DFT results

1. intermetallic V2MoRu (Fm-3m), using the Nb2MoRu cell parameters: LDA (remark: doubtful) mean Fermi velocity 2.436 10⁵ m/s
2. Ba3Ca (Pmm2): LDA (remark: doubtful) mean Fermi velocity 2.150 10⁵ m/s
3. kotulskite (PdTe), +2.4% [1-100] uniaxial strain, lateral dimensions fixed: HSE06 (remark: doubtful) mean Fermi velocity 6.767 10⁵ m/s
4. SnAuAgIn (I-4m2): r²SCAN (remark: doubtful) mean Fermi velocity 10.02 10⁵ m/s
5. ordered Ba0.5Sr0.25Ca0.25 (F-43m): HSE06 (remark: doubtful) mean Fermi velocity 2.450 10⁵ m/s
6. intermetallic LaRu (P63/mmc): HSEsol mean Fermi velocity 7.923 10⁵ m/s, shear modulus (Hill average) 26.94 GPa, Young's modulus (Hill average) 74.01 GPa, elastic constant C11 123.0 GPa, elastic constant C12 79.39 GPa, elastic constant C13 63.20 GPa
7. indium copper antimonide InCuSb2 (Cmmm): GGA-PBEsol (remark: doubtful) mean Fermi velocity 8.106 10⁵ m/s
8. Au3Cu (Pm-3m): SCAN mean Fermi velocity 8.354 10⁵ m/s
9. Cu2SbTe (P-6m2): mBEEF (remark: doubtful) mean Fermi velocity 8.554 10⁵ m/s
10. intermetallic RhIn (P63/mmc), using the PdIn cell parameters: GGA-PBEsol (remark: doubtful) mean Fermi velocity 2.375 10⁵ m/s
11. HfAgGe (P-6m2): GGA-PBEsol (remark: doubtful) mean Fermi velocity 2.895 10⁵ m/s
12. lutetium oxide LuO (P63/mmc), using the ScO cell parameters: HSE06 (remark: doubtful) mean Fermi velocity 7.197 10⁵ m/s
13. intermetallic SrLa (P4/nmm), using the CaLa cell parameters: HSE06 (remark: doubtful) mean Fermi velocity 2.294 10⁵ m/s
14. intermetallic SrMgAuGa (R3m): HSE12 (remark: doubtful) mean Fermi velocity 6.287 10⁵ m/s
15. intermetallic MgScPdSn (F-43m): GGA-PBEsol (remark: doubtful) mean Fermi velocity 5.907 10⁵ m/s
16. NbW3 (Immm): WC (remark: doubtful) mean Fermi velocity 7.703 10⁵ m/s